Calculated properties

crystal; space group; case; theory; remark; result
hexagonal SnCu; P6/mmm; -; HSE; -; minimum optical phonon frequency ω_min at the Γ point (imaginary modes negative) 34.46 1/cm
cubic YLa3O; Pm-3m; in the unit cell of La3InO; r²SCAN; -; "average nearest-neighbour interatomic distance 2.754 Å; ⟨d⟩ from the Y site to its 12 NNs 3.596 Å"
CaY2F8; C2/m; -; DFT-LDA; doubtful: it relaxed to a cell whose proportions differ from the given one's by over 8%; average volume per atom 14 Å^3/atom
B19 IrW; -; -; r2SCAN+D3(BJ); -; ΔE_f -0.3 eV atom⁻¹
tetragonal Ca2LiAsO; P4/mmm; -; GGA-PBEsol; -; average electron effective mass 0.15 m₀
CaAg2InS4; I-42m; -; r²SCAN; -; average volume per atom 22 Å^3/atom
rhombohedral Al2In3P3As2; R3m; at p = 1.5 GPa; GGA-PBEsol; -; average volume per atom 24 Å^3/atom
cubic AgCu4Y; F-43m; -; PET-OMat-S (machine-learned potential); -; average volume per atom 15 Å^3/atom
Al3InAs4; P-43m; at 6 GPa; GGA-PBEsol; -; calculated band gap 1.4 eV
orthorhombic Pt2Pd6Zr; Immm; -; AM05; -; calculated band gap 0.0 eV
tetragonal Si2ClF5; I4mm; -; GGA-PBEsol; -; m_h* (harmonic average over directions) 3.257 m₀
monoclinic Al3Ti6C2N; Cm; (010) in-plane biaxial strain of -1.2%; MACE-MPA-0 (machine-learned potential); -; average volume per atom 13 Å^3/atom
orthorhombic GaBPSb; I212121; -; r2SCAN+SOC; doubtful: the gap is so narrow that the bands may be inverted; average electron effective mass 0.28 m₀
tetragonal Pd4YMg3; P4/mmm; -; MS2; -; calculated band gap 0.0 eV
orthorhombic InSc2N3; Immm; +2% strain applied along the [100] axis; r²SCAN; -; "lattice parameter along the a axis 3.302 Å; b-axis lattice constant 4.537 Å; unit-cell edge length c 9.630 Å; mass density 5.679 g/cc; average nearest-neighbour interatomic distance 2.251 Å; minimum distance from Sc to its nearest neighbors 2.242 Å"
BeAl2SiN4; I-42m; -; OFR2; -; average electron effective mass 0.38 m₀
tetragonal CdRb2O2; I4/mmm; -; M11; -; calculated band gap 7.8 eV
trigonal Al3B3As4Sb2; P3m1; -; SG4; -; minimum optical phonon frequency ω_min at the Γ point (imaginary modes negative) 34.90 1/cm
K2RbYI6; R3; -; HSE; -; calculated band gap 4.7 eV
monoclinic Zn2CdMgS4; Cm; -; HSE; -; bulk modulus 66 GPa
monoclinic HgPb2S3; C2/m; -; SevenNet-l3i5 (machine-learned potential); -; average volume per atom 26 Å^3/atom
In4AlN2As3; R3m; -; r²SCAN; -; DOS near E_F (about ±0.2 eV) 0.115 states/eV per atom
orthorhombic InCs2As; Amm2; -; PBE0-1/3; -; calculated E_g^dir 1.685 eV
orthorhombic PtK2Se2; Immm; -; rev-vdW-DF2; -; average volume per atom 27 Å^3/atom